Calculated properties

Task: estimate the DD-PBE0 result for oxygen interstitial in a-Ga2O3 (averaged over sites, Fermi level at EC, chemical potential from ½O2) (remark: a learned potential made the glass; not checked against measurements, and a related check on crystals missed).
Answer: formation energy of the defect in the 0 charge state 1.07 eV and formation energy of the defect in the -2 charge state -3.32 eV

Q: What does rev-vdW-DF2 give for W((CH3)3CN)2 adsorbed on Si-terminated tetragonal WSi2(112) (remark: this method missed its lab check)?
A: The formation energy (reference phases: W(s), CH4(g), NH3(g), H2(g)) is 4.09 eV.

Task: estimate the optB88-vdW//rev-vdW-DF2 result for surface-bound CCCCC on silicon-terminated NiSi2(111) (remark: the same calculation in rev-vdW-DF2 missed its lab check).
Answer: ΔE_form (ref. CH4(g) and H2(g)) 10.57 eV

Task: estimate the DFT (r2SCAN) result for interstitial H near the interface of amorphous Al2O3 on β-Ga2O3(-201) (5.3 Å into the amorphous Al2O3 from interface 1, bonded to 1 O at charge +1, bonded to 2 Al at charge -1, Fermi level at the VBM of β-Ga2O3, against H2 molecules) (remark: one site in one model; not checked against measurements).
Answer: formation energy, charge state +1 -3.08 eV, formation energy, charge state 0 2.44 eV and formation energy, charge state -1 4.10 eV

Q: What does DFT (r2SCAN) give for an O vacancy near the interface of amorphous Al2O3 on amorphous InGaZn4O7 (0.4 Å into the amorphous Al2O3 from interface 2, at a site bonded to 2 Al + 1 In, Fermi level at the VBM of amorphous InGaZn4O7, against O2 molecules) (remark: one site in one model; not checked against measurements)?
A: The formation energy, charge state +1 is 4.12 eV and the formation energy, charge state 0 is 5.50 eV.

Task: estimate the hybrid DFT (HSE06) result for interstitial H in amorphous In-Ga oxide (In:Ga = 2:1) (mean over sites, Fermi level at the conduction band minimum, against ½H2) (remark: a learned potential made the glass; not checked against measurements).
Answer: formation energy of the defect in the +1 charge state -0.96 eV and formation energy E_f of the -1 charge state (-1 state restricted to the hydride) 1.35 eV

Task: estimate the optB88-vdW//rev-vdW-DF2 result for Mo(NH2)(PF3) adsorbed on the Mo/N-terminated (001) surface of β-Mo2N (remark: the same calculation in rev-vdW-DF2 missed its lab check; some starts fell apart, so it may be short-lived).
Answer: reaction energy of formation from solid molybdenum and the gases HF, PH3, NH3 and H2 -2.92 eV

Q: What does optB88-vdW//rev-vdW-DF2 give for SiH adsorbed on Mo(110) already carrying 14.3 Si adatoms per square nanometre (in-plane cell area 1.12 nm²) (remark: the same calculation in rev-vdW-DF2 missed its lab check on clean surfaces; the surface itself rearranges)?
A: The ΔE_form (ref. SiH4(g) and H2(g)) is 0.02 eV and the change in adsorption energy relative to the clean surface (positive = weaker binding) is 1.41 eV.

Task: estimate the DFT (r2SCAN) result for chlorine interstitial (Cl_i) in a-In-Ga-Zn-O with In:Ga:Zn = 1:1:2 (vs. ½Cl2, Fermi level set to the CB edge, relaxed site structure for q = -1: twofold-coordinated chloride, r(Cl–Zn) = 2.29 Å and 2.46 Å) (remark: a learned potential made the glass; not checked against measurements; one site in one model).
Answer: formation energy of the defect in the -1 charge state -0.91 eV

Task: estimate the rev-vdW-DF2 result for Al(CH3CH(CH2)CH3)3Cl(ads) on aluminum/nickel-terminated NiAl(110) (remark: this method missed its lab check).
Answer: formation energy (reference phases: Al(s), CH4(g), HCl(g), H2(g)) 5.57 eV

Q: What does DD-PBE0 give for a single O2 molecule in an interstitial position in amorphous 1:2 In-Zn oxide (at a site beside a void where it rests at charge -1 as a superoxide ion, with O bonded to Zn at 2.08 Å, Zn at 2.15 Å, Zn at 2.49 Å, and O bonded to In at 2.22 Å, In at 2.47 Å, Fermi level at the conduction band minimum, against O2 gas) (remark: a learned potential made the glass; not checked against measurements, and a related check on crystals missed; without dispersion; one site in one model)?
A: The formation energy of the defect in the -2 charge state is -0.23 eV.

Q: What does DFT (r2SCAN) give for Cl_i defect in amorphous In-Zn oxide, cation ratio In:Zn = 5:1 (at a site where it rests at charge -1 as a chloride ion, with Cl bonded to Zn at 2.41 Å, Zn at 2.42 Å, In at 2.83 Å, Fermi level at the conduction band minimum, against ½Cl2) (remark: a learned potential made the glass; not checked against measurements; one site in one model)?
A: The formation energy of the defect in the -1 charge state is -0.93 eV.

Q: What does DFT (r2SCAN) give for oxygen interstitial (O_i) in a-In-Ga-Zn-O with In:Ga:Zn = 10:1:1 (Fermi level at the CBM, chemical potential set by ½O2, site forming a peroxide-type O–O dimer in the 0 charge state, one atom with bond lengths of 2.10 Å to Zn and 2.28 Å to In, the other 2.18, 2.19 and 2.37 Å to In) (remark: a learned potential made the glass; not checked against measurements, and a related check on crystals missed; one site in one model)?
A: The formation energy of the defect in the 0 charge state is 0.81 eV.

Q: What does hybrid DFT (HSE06) give for amorphous InGaZnO4 (quenching rate = 270 K/ps) with one O atom replaced by Cl (EF = E_CBM, chemical potentials from ½Cl2 and ½O2, O site with bonds of 1.83 Å to Ga, 2.02 Å to Zn, and 2.14 and 2.21 Å to In before substitution) (remark: a learned potential made the glass; not checked against measurements; one site in one model; includes a lasting rearrangement of the glass)?
A: The formation energy of the defect in the -1 charge state is 3.72 eV.

Task: estimate the r2SCAN+rVV10//rev-vdW-DF2 result for Nb(CO)4 adsorbed on Si-terminated NbSi2(10-12) (remark: the same calculation in rev-vdW-DF2 missed its lab check; the surface itself rearranges).
Answer: formation energy (reference phases: Nb(s), CH4(g), H2O(g), H2(g)) 6.65 eV

Q: What does RPBE//rev-vdW-DF2 give for CH3CH2CH2C adsorbed on Si-terminated TiSi2(111) (Strukturbericht C54) (remark: the same calculation in rev-vdW-DF2 missed its lab check)?
A: The ΔE_form (ref. CH4(g) and H2(g)) is 4.19 eV.

Task: estimate the r2SCAN+rVV10//rev-vdW-DF2 result for Ti(cyclo[CCHCHCHCH])Cl3 adsorbed on Si/Ti-terminated Ti5Si3(0001) (remark: the same calculation in rev-vdW-DF2 missed its lab check; a bond is so stretched that an adsorbate may be little more than its pieces; run without spin, with rev-vdW-DF2's change with spin added; the program warned about an electronic state).
Answer: formation energy (reference phases: Ti(s), CH4(g), HCl(g), H2(g)) -1.98 eV

Task: estimate the r2SCAN+rVV10//rev-vdW-DF2 result for CHCHCHCHCCHC adsorbed on Ru(10-11) (remark: the same calculation in rev-vdW-DF2 missed its lab check).
Answer: ΔE_form (ref. CH4(g) and H2(g)) 5.97 eV

Q: What does r2SCAN+rVV10//rev-vdW-DF2 give for BHOC(CF3)(CHC(CF3)(O))(ads) on Ir(211) (remark: the same calculation in rev-vdW-DF2 missed its lab check)?
A: The formation energy relative to BH3(g), H2O(g), CH4(g), HF(g) and H2(g) is 5.62 eV.

Task: estimate the hybrid DFT (HSE06) result for vacant O site near the boundary between non-crystalline HfO2 and non-crystalline InGaZnO4 (site with 2 Ga, 1 In and 1 Zn neighbors in amorphous InGaZnO4, 5.1 Å away from interface 1, electron chemical potential at the a-InGaZnO4 VBM, with respect to O2 molecules) (remark: one site in one model; not checked against measurements).
Answer: formation energy, charge state +1 1.87 eV and formation energy, charge state 0 4.09 eV

Task: estimate the DFT (r2SCAN) result for amorphous indium zinc oxide (1:1 In:Zn) with one O replaced by Cl (site: O, original coordination: 3 In (2.08, 2.12, 2.15 Å), Fermi level: CBM, reference states: ½Cl2 and ½O2) (remark: a learned potential made the glass; not checked against measurements; one site in one model; may include the glass's own relaxation; in a larger cell the conduction band may take its electrons).
Answer: formation energy of the defect in the -1 charge state 2.50 eV

Q: What does DFT (r2SCAN) give for interstitial O in amorphous In-Ga-Zn oxide (In:Ga:Zn = 3:2:1) (at a site where it rests at charge 0 as a peroxide ion, with O bonded to Zn at 2.10 Å, In at 2.13 Å, In at 2.37 Å, and O bonded to Ga at 2.08 Å, In at 2.27 Å, In at 2.58 Å, Fermi level at the conduction band minimum, against ½O2) (remark: a learned potential made the glass; not checked against measurements, and a related check on crystals missed; a single hole may be bound too weakly; one site in one model)?
A: The formation energy of the defect in the -1 charge state is 0.54 eV.

Q: What does hybrid DFT (HSE06) give for an O vacancy near the interface of HfO2/SiO2 on Si0.5Ge0.5(001) strained to Si (0.1 Å into the amorphous SiO2 from interface 1, the upper (001) face of Si0.5Ge0.5 against SiO2, at a site bonded to 2 Si, Fermi level at the VBM of Si0.5Ge0.5, against O2 molecules) (remark: one site in one model; not converged with the cell's size; not checked against measurements)?
A: The formation energy, charge state -2 is 8.15 eV.

Task: estimate the HSE06 (relaxed in HSE06) result for chlorine interstitial (Cl_i) in a-In-Ga-Zn-O with In:Ga:Zn = 1:3:6 (at a site where it rests at charge -1 as a chloride ion, with Cl bonded to Zn at 2.53 Å, Ga at 2.58 Å, Zn at 2.71 Å, Zn at 2.77 Å, In at 2.84 Å, Fermi level at the conduction band minimum, against ½Cl2) (remark: a learned potential made the glass; not checked against measurements; one site in one model).
Answer: formation energy of the defect in the -1 charge state -0.83 eV